DFT results

1. SrWO₄(001) grown on As₂Te₃(001): r²SCAN+rVV10 work of separation 0.29 J/m², shortest distance across 2.91 Å, interface dipole -0.02 eV
2. Cu(110)/single-layer GaTe contact: r²SCAN+rVV10 with HSE06 band edges (remark: this method failed a lab check: a barrier's change between two contacts, against spectra) electron barrier 0.411 eV, hole barrier 1.711 eV
3. amorphous Al0.6Ta0.4O1.9 on Si: r2SCAN meta-GGA (remark: a learned potential made the glass; this method failed its lab check) insulator density 4.990 g/cm³, insulator's optical permittivity 3.123
4. CuZn(110) on La2SiO5(100) (X1 oxyorthosilicate structure): r²SCAN+rVV10 (remark: this method failed a lab check: a work of adhesion's change between two substrates) work of separation 0.81 J/m², work of adhesion (at most twice the metal's surface energy) 0.81 J/m², contact angle 120 degrees
5. YCu2 on c-BN(001): r²SCAN with HSE06 band edges (remark: this method failed its lab check) electron barrier 3.80 eV, hole barrier 1.98 eV
6. Cd₂SeTe(110)–PdSi interface: r2SCAN meta-GGA interface energy 0.60 J/m²
7. Ru(0001) on ZrSiO4(100) (zircon structure): r²SCAN+rVV10 (remark: this method failed a lab check: a work of adhesion's change between two substrates) work of separation 1.10 J/m², work of adhesion (at most twice the metal's surface energy) 1.10 J/m², contact angle 131 degrees
8. P-3m1 SrMg2N2(0001) on P63/mmc Sc2O2S(0001): r²SCAN+rVV10 with HSE06 band edges valence offset (film less substrate) 1.29 eV, conduction offset (film less substrate) 0.99 eV